Calculated properties

According to r2SCAN+D3(BJ), In3GaSe2S2 (space group #8) (at 6 gigapascals) has a lattice parameter along the a axis of 11.43 Å, a unit-cell edge length b of 3.864 Å, a c-axis length of 8.182 Å, a ρ_calc of 6.269 g/cm3, an average nearest-neighbor distance ⟨dNN⟩ of 2.498 Å and a shortest center-to-vertex distance in the Se coordination polyhedron of 2.437 Å.
At the DFT (LDA) level, PtRhIn2 (space group #123) shows an average volume per atom of 16.6 A^3/atom.
According to HSE06+D3(BJ), In2IClBr4 (space group #1) (remark: without LO-TO splitting) has a maximum zone-center phonon frequency (no LO-TO splitting) of 248 cm⁻¹.
At the r2SCAN+D3(BJ) level, GeSe (space group Cmc21) shows an electronic density of states near the Fermi level (within about 0.4 eV) of 0.082 states/eV per atom and a highest Gamma-point phonon wavenumber of the calculated cell of 324.5 cm⁻¹.
At the HISS+SOC level, SrPdCu4 (space group #216) shows a calculated electronic band gap of 0.00 eV.
According to PBEsol+SOC, CuSiO3 (space group #51) ((001)-plane biaxial strain: -0.5%) (remark: not the ground state) has a maximum local spin moment of 0.634 μB and a maximum absolute m_orb over all atomic sites of 0.063 μB.
According to DFT-HSE06, Sc2Rh4ZnGa (space group #123) has a calculated electronic band gap of 0.00 eV.
According to DFT-r2SCAN, Zn2SiGeN4 (space group Pc) has a directional harmonic mean hole mass ⟨1/mh*⟩⁻¹ of 1.082 m₀, a highest Gamma-point phonon wavenumber of the calculated cell of 881.2 cm⁻¹ and an excess enthalpy over a mechanical mixture of Pna21 ZnSiN2 and Pna21 ZnGeN2 of 2.463 meV/atom.
At the DFT-HSE06 level, pyrochlore Lu2Ti2O7 ((001)-plane biaxial strain: -0.5%) shows a calculated Eg (direct) of 4.338 eV.
At the DFT-HSE06 level, AgGa3 (space group #123) (remark: without LO-TO splitting) shows a maximum zone-center phonon frequency (no LO-TO splitting) of 159 cm⁻¹.
According to HSEsol, Rb4Sr4AsPBi2 (space group #107) (at the lattice parameters of Cs4Sr4AsPBi2) (remark: without LO-TO splitting) has a maximum zone-center phonon frequency (no LO-TO splitting) of 187 cm⁻¹.
According to LDA+U, Mg6TiO8 (space group #225) has a directional harmonic mean hole mass ⟨1/mh*⟩⁻¹ of 1.914 m₀.
According to DFT-HSE06, Zr2RuGe (space group #11) (at the lattice parameters of Zr2CoGe) has a frequency of the lowest Γ-point optical mode (negative values denote imaginary frequencies) of 98.62 cm⁻¹.
At the DFT (LDA) level, PbZrP2O8 (space group #164) shows an elastic stiffness coefficient c33 of 113.8 GPa, an elastic stiffness coefficient c44 of 47.77 GPa, a VRH Poisson's ratio of 0.309, an aggregate compressional wave velocity VP of 5.361 km s⁻¹, a polycrystalline transverse sound velocity of 2.816 km s⁻¹ and an elastic Debye temperature θD of 392.1 K.
According to DFT (LDA), V3Cr2W7 (space group #71) has an electronic density of states near the Fermi level (within about 0.4 eV) of 0.527 states/eV per atom.
At the DFT-r2SCAN level, Ti2IClBr4 (space group #6) (remark: doubtful: it includes the strain energy of another functional's geometry) shows a ΔEf of -1.56 eV atom⁻¹.